formula	symmetry	system	theory	remark	ΔE_sub [eV]
TiSnS4	P-3m1	Bi dopant on a S site (next to 3 Ti), (0001)-oriented, in-plane biaxial strain of -1.2%, 1 of 16 sites doped	r²SCAN+rVV10	doubtful: it includes the strain energy of another functional's geometry	2.64
SnSi4C5	P3m1	P dopant on a C site (site 3 of 5), 1 of 20 replaced	PET-OMAD-S (machine-learned potential)	-	0.77
TiTaSi2	P-6m2	Mo dopant on a Ta site, 1 of 9 replaced	PBEsol	doubtful	0.14
wollastonite (CaSiO3)	P-1	B substituting for Si (site 2 of 3), 1 in 6	r²SCAN+rVV10	doubtful: it includes the strain energy of another functional's geometry	4.03
antimony(III) selenide	Pnma	P dopant on a Se site (2-fold site), 1 of 24 replaced	PET-OMAD-S+D3(BJ) (machine-learned potential)	-	1.11
Sr2TiMnO6	P4/mmm	V substituting for Ti, 1 in 4	PBEsol	not the ground state	1.26
CdSbS2Br	C2/m	Al substituting for Cd (next to 4 Br and 2 S), 1 in 6	WC	doubtful: it includes the strain energy of another functional's geometry	-0.20
LiBiCl6	R-3	Na dopant on a Li site, 1 of 4 replaced	PBEsol	-	-0.01
K3GaO3	C2/m	Rb dopant on a K site (6-fold site), 1 of 12 replaced	PBEsol	-	0.22
CaCl2-type germanium oxide	-	F dopant on an O site, (100)-oriented, in-plane biaxial strain of -1%, 1 of 16 sites doped	PBEsol+D3(BJ)	doubtful: it includes the strain energy of another functional's geometry	1.38
CuAu-ordered InGaP2	P-4m2	Cd dopant on an In site, 1 of 8 replaced	PET-OMat-S (machine-learned potential)	-	0.63
In3AlN4	Pm	Zn dopant on an Al site, 1 of 4 replaced	r²SCAN+D3(BJ)	-	4.26